Simulation summary

Crystal	Symmetry	System	lab value	Functional	Calculated electronic band gap [eV]
AgC2N3	Cmcm	-	-	EV93	3.50
ordered TiFeNiGa0.5Al0.5	P-4m2	-	-	PBEsol	0.00
TiO	P-62m	-	-	r2SCAN	0.00
Ir3PtCo2	P3m1	-	-	TASK	0.00
ordered AgIn0.5Ga0.5O2	P2/c	2 + 2 superlattice	-	HSE06	1.77
ZnSiP2	R3m	-	ZnSiP2 (chalcopyrite, I-42d): band gap 2.1 eV	BEEF-vdW	0.00
MoWN4	P-6m2	1 + 1 superlattice	-	SCAN	1.10
CsCl-type ScPd	-	-	band gap 0 eV (CsCl type, a metal, no gap)	HSE06	0.00